Simulation summary

formula, symmetry, system, functional, calculated band gap [eV], experiment
Na2Te5, "C2/m, #12", -, HSE12s, 0.45, -
MnB2GeO6, "R-3, #148", antiferromagnetic order between adjacent (10-10) planes, hybrid DFT (HSE06), 5.14, -
MgRh4CoGa2, "P4/mmm, #123", sheared by +3.6% between the [001] and [110] axes, HISS, 0.00, -
UWN4, P4/mmm, -, SG4, 0.00, -
BTe3O3F15, "P63/m, #176", -3% biaxial strain parallel to (0001), evGW0@r2SCAN, 9.66, -
BClBrI, P21/m, -, DFT (r2SCAN), 3.82, -
LaLiCu2Ni2, "P-3m1, #164", +1% biaxial strain parallel to (10-10), DFT (r2SCAN), 0.00, -
ZrTiS3Se, "Cm, #8", -, HSE06+D3(BJ), 0.63, -
SnC6Si, "Amm2, #38", +1% uniaxial deformation along [010], hybrid DFT (HSE06), 0.00, -
TiSi2O6, "C2, #5", -, PBE0, 6.93, -
CuInSi2O6, "R3, #146", "+1% (0001) biaxial strain, out-of-plane dimension fixed", hybrid DFT (HSE06), 2.08, -
33R-SiC, -, -1.2% biaxial strain parallel to (10-10), hybrid DFT (HSE06), 2.83, "unstrained SiC (33R, R3m): band gap = 3.0 eV (4.2 K)"